Crystal	Space group	Case	Method	Remark	Formation energy from the elements [eV atom⁻¹]	expt.
AlAuB7Fe3	Pm	-	PET-OMat-S (machine-learned potential)	-	-0.01	-
Ba3SSe2	P-6m2	-	r2SCAN+D4	doubtful: it includes the strain energy of another functional's geometry	-2.32	-
ordered In0.5Al0.5N	Cm	-	PET-OMat-S (machine-learned potential)	-	-0.62	-
CoFe2Ni	Pmm2	-	DFT (PBEsol)	-	0.01	-
Fe5Sc	P6/mmm	-	MACE-MPA-0 (machine-learned potential)	-	-0.06	-
CdMg2Te6Zn3	P3m1	-	DFT (PBEsol)	-	-0.52	-
AuPd	I4/mmm	-	SCAN	doubtful: it includes the strain energy of another functional's geometry	-0.08	-
B2MnTa2	P4/mbm	-	DFT (PBE)	-	-0.69	-
GeMgSe2	-	two-dimensional (2D) nanosheet	DFT (LDA)	doubtful: it includes the strain energy of another functional's geometry	-0.39	-
AgCu2Sn	F-43m	-	PET-OMat-S (machine-learned potential)	-	0.12	-
ordered Hf0.5Zr0.25Ti0.25O2	Pmm2	-	SevenNet-l3i5 (machine-learned potential)	-	-3.27	-
LiSr5V4O15	R-3m	-	PBE+U	-	-2.87	-
CGe4Si4Sn	R3m	-	DFT (PBEsol)	-	0.29	-
TiTaAgCu2	I4mm	-	DFT (r2SCAN)	-	0.12	-
NbS4V	Cmmm	-	DFT (PBE)	-	-0.81	-
ordered Mg0.5Cd0.5S	R3m	-	DFT (PBEsol)	-	-1.01	-
B2NP	Ima2	-	PET-MAD-S 1.6 (machine-learned potential)	-	-0.34	-
In2NiF4	I4/mmm	-	DFT (PBEsol)	not the ground state	-1.58	-
V2C	Fd-3m	-	DFT (r2SCAN)	-	-0.47	V2C (phase not stated): formation enthalpy = -147.28 kJ/mol (298 K)
Na2SeO	P31m	-	DFT (LDA)	doubtful: it includes the strain energy of another functional's geometry	-1.07	-
O4ScTa	Cmc21	-	DFT (r2SCAN)	-	-3.36	-
GeP4Si2	P21/m	-	RPBE	doubtful: it includes the strain energy of another functional's geometry	0.16	-
BiInO4	Cmcm	-	DFT (LDA)	-	-1.16	-
HgPSe2	R-3m	-	WC	-	-0.01	-
Ga4Al2PAs5	Cm	-	PW91	-	-0.42	-
Ge7Pb5	C2	-	PET-OMat-S (machine-learned potential)	doubtful: it relaxed to a cell whose proportions differ from the given one's by over 8%	0.21	-
HfTaC2	P2/m	-	PBE+rVV10L	doubtful: it includes the strain energy of another functional's geometry	-0.88	-
AuGaO6Sn2	R3	-	DFT (PBE)	doubtful: it includes the strain energy of another functional's geometry	-1.03	-
SnGeC3	Cm	-	DFT (PBEsol)	-	1.01	-
Ta2W2MoS10	-	sheet	DFT (r2SCAN)	-	-1.04	-
ordered SnS1.25Se0.75	Pm	-	PBE+D3(BJ)	-	-0.47	-
MnSe3Sn	R3	-	DFT (PBE)	-	-0.37	-